First-principles data

compound, space group, case, method, calculated E_gap [eV]
titanium phosphide, Fm-3m, on the lattice of AlP, TASK, 0.00